{"compound": "4H-SiC", "system": "Al_C defect, 4H polytype, off-site Al_C(h) resembling Al_i next to V_C, charge state +4, 1 unpaired electron", "method": "r²SCAN + T-matrix", "remark": "not checked against measurements; the defect's scattering is probably a little low; a charged defect's resonance can depend on the cell's size; leaves out scattering by the defect's spin or reorientation; rough, as its electronic state depends on the k-points", "lowest-lying phonon scattering resonance frequency, phase-shift derived, sharp or broad [THz]": 5.0}